Simulation summary

compound, symmetry, system, functional, remark, result
L10 AuCu, -, "substitutional vanadium impurity at the Cu site, 1 in 16", MACE-MPA-0 (machine-learned potential), -, substitution energy E_sub 0.62 eV
V5Ni, "Cmmm, no. 65", "(010) surface plane, 6.0 Å film", v2-sregTM, -, electron work function 4.87 eV
NiAgCu4, P-3m1, "(10-10) surface, 4.5 Å film", EAM (force field), -, surface energy γ 1.48 J m⁻²
TiNb4WC4, P-1, -, r2SCAN meta-GGA, -, a 3.129 Å; lattice parameter b 5.417 Å; lattice constant c 7.599 Å
Au8Ag2InGa, "C2/m, no. 12", -, GAM, doubtful: it includes the strain energy of another functional's geometry, formation energy -0.06 eV per atom
ScInAl, -, "(11-20) film, about 14 Å thick, with Mg for the outermost Al", DFT-LDA, -, calculated VBM–CBM gap 0.00 eV
Na2Li2PbSb2, -, "(10-11) surface slab, about 8 Å thick (on the ordered crystal's own axes), with Ag for the outermost Li", r2SCAN meta-GGA, -, VBM depth below vacuum 4.02 eV
Ba2PdTe, "Imma, no. 74", -, HSE06 hybrid DFT, -, formation energy -1.25 eV per atom
Ta6CrRu, "I4/mmm, no. 139", "(100) surface plane, 8.9 Å film", vdW-DF-cx, -, density of states within about 0.2 eV of the Fermi energy 0.985 states/eV per atom
ScV2, "I4/mmm, no. 139", "(101) surface plane, 9.0 Å film", r2SCAN meta-GGA, -, electron work function 3.55 eV
NaTl3Br4, "Cmmm, no. 65", "substitutional Te impurity at the Br site (Te_Br) (next to 2 Na and 4 Tl), 12.5% Te", DFT (PBEsol), doubtful, net spin magnetic moment per cell 0.218 μB; maximum spin magnetic moment on a single atom 0.076 μB
PdNiCuSn, Pmmm, "Ag substituting for Pd, 12.5% Ag", r2SCAN meta-GGA, -, a 3.732 Å; lattice parameter b 3.813 Å; lattice constant c 4.011 Å; ⟨d⟩ from the doped site to its 12 NNs 2.748 Å; volume change per atom 0.666 %
PrCu9Cd2, P4/mbm, -, HSE06 hybrid DFT, -, net magnetization 0.18 μB per atom
A15 V3Au, "Pm-3n, no. 223", -, r2SCAN+D3(BJ)-ATM, -, density of states within about 0.4 eV of the Fermi energy 1.325 states/eV per atom
ordered Ba0.8Ca0.2Te, "R-3m, no. 166", -, r2SCAN+SOC, -, hole conductivity effective mass (directional harmonic mean) 0.411 m0
YRhPO, "P4/nmm, no. 129", -, DFT (PBEsol), -, density of states within about 0.2 eV of the Fermi energy 0.474 states/eV per atom
Ta2Mo3Fe, "R-3m, no. 166", -, DFT (PBEsol), -, formation energy 0.01 eV per atom
CdHg2Zn2Se5, "Imm2, no. 44", "(100) surface plane, 6.2 Å film", r2SCAN+rVV10, -, EA 4.26 eV
ScBi3Se6, "P2_1/m, no. 11", "(010) surface plane, 8.0 Å film", PET-OMAD-S (machine-learned potential), -, surface energy γ 0.36 J m⁻²
AgAl7, "R-3m, no. 166", -, HSE06 hybrid DFT, -, calculated VBM–CBM gap 0.00 eV
Sc7As2Te2, "Imm2, no. 44", "neutral vacancy on the As sublattice (V_As), 33-atom cell", HSE03, "doubtful: the average over energy may be far from the value at the Fermi level itself, and can even change the other way", density of states within about 0.4 eV of the Fermi energy 0.739 states/eV per atom
MgIn3Sn2, "Cmmm, no. 65", "(010) surface plane, 14.3 Å film", HSE06 hybrid DFT, doubtful: it includes the strain energy of another functional's geometry, surface energy γ 0.34 J m⁻²
chalcopyrite-type CuPN2, -, "substitutional Ru impurity at the Cu site (Ru_Cu), 10% Ru", r2SCAN meta-GGA, -, net spin magnetic moment per cell 1 μB; maximum spin magnetic moment on a single atom 0.627 μB
MgRuGa, -, "(110) surface slab, about 14 Å thick, with In for the outermost Ga", optB88-vdW, -, electron work function 4.12 eV